First-principles data

At the DFT-HSE06 level, K on Ga's site in wurtzite GaN (space group P63mc) (charge 0, spin 1, about Cs symmetry, nucleus: Ga with 4 N at 1.93 to 1.94 Å, 1.94 Å from the atom with the most spin, mean of 2 alike) (remark: the isotropic part lacks core polarization) shows an isotropic ⁶⁹Ga hyperfine coupling a of -46.7 MHz and an axial ⁶⁹Ga hyperfine coupling b (A∥ = a + 2b) of -0.53 MHz. At the DFT-HSE06 level, Li on Ga's site next to Sn on Ga's site in beta-Ga2O3 (space group C2/m) (charge 0, spin 1/2, on the Ga site with 6 O at a mean 2.00 Å and the Ga site with 6 O at a mean 2.00 Å, about C1 symmetry, nucleus: Ga with 4 O at 1.81 to 1.90 Å, 1.9 Å from the atom with the most spin) (remark: the isotropic part lacks core polarization) shows an isotropic ⁶⁹Ga hyperfine coupling a of -85.6 MHz and an axial ⁶⁹Ga hyperfine coupling b (A∥ = a + 2b) of 2.28 MHz.